First-principles data

Calculations on 3C-silicon carbide (+2.25% [110]/[001] shear strain) with PBEsol yield a calculated Eg^dir of 4.300 eV. Experiment gives unstrained SiC (3C, F-43m) a smallest direct gap of 6.0 eV (298 K).